crystal & space group & case & method & remark & result \\
\hline
amorphous In-Ga-Zn oxide (In:Ga:Zn = 2:1:1) & - & 10 O atoms (those within 4 Å of the defect) at interstitial H (charge -1; as H on metal; nearest metals In at 1.8 Å, Zn at 2.0 Å, In at 2.8 Å, In at 2.9 Å and Ga at 2.9 Å) & r2SCAN meta-GGA & not checked against measurements; a learned potential made the glass; usually not the lowest form at this charge; without the cell's charged background, about 0.2 eV higher per unit of positive charge & average defect-induced change in the initial-state O 1s binding energy of the same atoms -0.20 eV \\
breaking of the Si–O bond in the SiO$_2$ model compound Si(OSiH$_3$)$_3$-OH by HF combined with H$_3$PO$_4$ under aqueous conditions & - & 3 more waters included explicitly, 1 mol dm⁻³ etchant with its components already associated, proceeds associatively & ωB97M-V/SMD//B3LYP-D4 & this method missed its lab check & electronic energy of the third intermediate (an adduct) with respect to the isolated reactants -37.9 kJ mol⁻¹; ΔE$_{elec}$ of TS4 (Si–O cleavage) vs. separated reactants -34.5 kJ mol⁻¹; ΔE$_{el}$(separated reactants → product complex) -49.4 kJ mol⁻¹ \\
Au ad-cluster of 6 atoms on Cu(100) & - & putative global minimum, unreacted with the surface & RPBE & the same calculation in r2SCAN+rVV10 missed its lab check; a larger cell may hold a lower, longer shape & energy released per atom when isolated adatoms aggregate into the cluster (positive if exothermic) 0.02 eV; reaction energy for cluster(N) → cluster(N−1) + isolated adatom, all adsorbed -0.11 eV; energy per atom relative to the bulk metal -0.23 eV; E$_b$ = (E$_{slab}$ + n E$_{atom}$ − E$_{cluster}$/slab)/n 2.68 eV; energy to split into supported clusters of 4 and 2 atoms -0.06 eV; energy to split into supported clusters of 3 and 3 atoms -0.22 eV \\
reaction Mo(EtCp)2* → Mo(cyclo[C(CH2CH2)CHCHCHCH])(EtCp)* + H* on Mo(110) & - & - & harmonic transition-state theory on optB88-vdW//rev-vdW-DF2 & the same calculation in rev-vdW-DF2 missed its lab check on barriers & log10(k$_f$/s⁻¹) at 200 °C 5.4; log10(k$_f$/s⁻¹) at 300 °C 6.7; log10(k$_f$/s⁻¹) at 400 °C 7.5; log10(k$_{rev}$/s⁻¹) at 300 °C, per site at unit coverages 3.9 \\
TiN (100), bare & - & reaction Mo(PhEt)2 → C16H19Mo* + H* (by C-H scission, on the surface's metal atoms; Mo(PhEt)2 = bis(ethylbenzene)molybdenum) at a full inhibitor layer of butylphosphonic acid (bound by BuPO3H2 → PC4H10O3* + ½ H2; 5.6 per nm²), A = 1.78 nm², P = 10 Pa & transition-state theory on optB88-vdW//r2SCAN+rVV10 & not checked against measurements; a surface atom is drawn up, over an unknown barrier; from a constrained structure, not a true saddle; its electronic state is in doubt; the final products' energy is unknown; with estimated vibrations & log₁₀ of the net reaction rate per surface site (s⁻¹) at 150 °C, side reactions ignored -94.7; log₁₀ of the net reaction rate per surface site (s⁻¹) at 250 °C, side reactions ignored -77.0; log₁₀ of the net reaction rate per surface site (s⁻¹) at 350 °C, side reactions ignored -64.9 \\
amorphous SiO$_2$ with 4.1 OH per 100 Å² of surface & - & reaction O-[C4H12NSi]* + HfCp(OMe)3 → O-Hf(C5H5)(OMe)2* + [C4H12NSi]OMe (HfCp(OMe)3 = (cyclopentadienyl)trimethoxohafnium) at a full inhibitor layer of bis(dimethylamino)dimethylsilane (bound by SiMe2(NMe2)2 + H* → SiC4H12N* + C2H7N; 2.1 per nm²), A = 1.45 nm², P = 10 Pa & transition-state theory on ωB97M-V//r2SCAN+rVV10 & not checked against measurements; an unconfirmed saddle; one patch of a glass that a learned potential made; the slab has a lower form; with estimated vibrations & log10[k(250 °C)/s⁻¹] for the adsorbed precursor state reacting -5.9 \\
tantalum (Ta) & Im-3m & ledge along [1-10] on the (110)-oriented surface, obtained from the unreconstructed stepped (9 9 -2) surface with single-layer steps and 14.8 Å terraces & RPBE on rescaled PBEsol geometries & the same calculation in r2SCAN+rVV10 missed its lab check & energy to form one repeat length of step edge 794 meV; formation energy per unit length of step edge 168.1 meV/Å \\
PCl$_3$ on clean Ru(0001) & - & adsorbed as the whole molecule, 0.99 per square nanometre & r2SCAN+rVV10 & at best metastable, as a reacted form is lower in r2SCAN+rVV10 & Q$_{Bader}$(adsorbate), net -0.28 e; adsorption-induced work function change -0.35 eV \\
the asymmetric 35.4° grain boundary (1 -4 1)/(-11 -4 5) (Σ27) in L12 Al3Lu & - & - & RPBE & not checked against measurements & γ$_{GB}$ 0.84 J m-2 \\
Si(100)-(2×1) with the dangling bond of each dimer atom saturated by H & - & band of the umbrella of CH3 bonded to N (3 modes per cell) at the reacting site after the step Si-H* + Hf(NEtMe)4 → Si-Hf(NEtMe)3* + HNEtMe, slab model with a cell area of 1.2 nm² & rev-vdW-DF2 & the product may have lower forms & mean harmonic wavenumber weighted by IR intensity 1396 cm-1 \\
ZrSiO4 & I41/amd & interstitial Ar, with the pure elements as reservoirs & rev-vdW-DF2 with HSE06 band edges & a lower state may be missing; not checked against measurements & formation energy with the Fermi level at midgap 7.03 eV; thermodynamically stable charge state at E$_F$ = E$_{VBM}$ + E$_g$/2 0.00 e \\
wurtzite ZnO with Se on 8.33% of the anion sites & - & stress-free, Zn48O44Se4 cell & HSE06 hybrid DFT & not checked against measurements & electromechanical coupling coefficient k_t² 6.2 % \\